Calculated properties

According to OFR2, tetragonal MnFeCo$_{2}$ (P4/mmm) has a net magnetic moment of 2.24 μB/atom. At the r2SCAN level, chalcopyrite copper gallium ditelluride shows a volume of 27.3 Å³/atom. At the the study of a defect (r2SCAN, against HSE06's band edges) level, La$_{\mathrm{Ti}}$ in hexagonal Zn$_{2}$Ti$_{3}$O$_{8}$ (P6$_{3}$mc) shows a defect's formation energy in mid-gap, under the growth that favours it of 2.84 eV. At the r2SCAN+rVV10 level, tetragonal Mg$_{3}$CdS$_{4}$ (P$\bar{4}$m2) shows a net magnetic moment of 0.00 μB/atom. According to r2SCAN, the (001) surface of Ce3O2Se3 (I4/mmm) has an adsorption energy of whole H2 in r2SCAN of -0.07 eV. According to r2SCAN, monoclinic Mo$_{2}$Cr$_{3}$C$_{2}$ (C2/m) has a volume of 10.5 Å³/atom. According to r2SCAN, Hg4Se3S (P-4m2) (face: (0 0 1)) has a mean surface energy of the equilibrium shape of 0.15 J/m², a share of the equilibrium shape on its main form of face of 64 %, a flatness of the equilibrium shape of 1.02, an elongation of the equilibrium shape of 1, a formation energy of a 5 nm particle of -0.202 eV per atom and a share of the equilibrium shape on {001} of 32.7 %. According to HSE06, monoclinic BaSr$_{4}$O$_{5}$ (C2/m) has a least vertical distance from the electrons' band to the next, near its edge, in HSE06, up to 5 eV of 1.60 eV. At the r2SCAN level, the orthorhombic Fe$_{3}$Ni$_{3}$Pt$_{2}$(1 0 0) surface (Pmmm) shows a surface energy of 2.44 J/m2. At the r2SCAN level, the (0001) surface of Sc2ZrC2 (R-3m) shows a surface energy of 0.96 J/m2. At the r2SCAN level, monoclinic InNb$_{3}$O$_{9}$ (Cc) shows a volume of 12.3 Å³/atom. According to r2SCAN, the orthorhombic TiMoN$_{2}$(0 0 1) surface (Pmmn) has an adsorption energy of whole H2O in r2SCAN of -0.77 eV. According to r2SCAN+rVV10, orthorhombic Cs$_{2}$Ag$_{2}$TiTe$_{4}$ (C222) has a net magnetic moment of 0.00 μB/atom. At the DD-r2SCANH with spin-orbit coupling level, tetragonal Hf$_{3}$GeO$_{8}$ (I$\bar{4}$2m) shows a computed band gap of 7.23 eV. According to r2SCAN, Ta$_{4}$AlC$_{3}$ MAX phase has a net magnetic moment of 0.00 μB/atom. According to r2SCAN, the monoclinic Sc$_{7}$CrV$_{8}$O$_{32}$(0 1 0) surface (C2) has a surface energy of 0.44 J/m2.